First-principles data

According to HSE06, Pd₃Pt₂AuIn₆ (Immm, #71) (remark: doubtful) has a PdPtIn₂–PdAuIn₂ mixing energy (Fm3̄m endmembers as reference) of -4.739 meV per atom.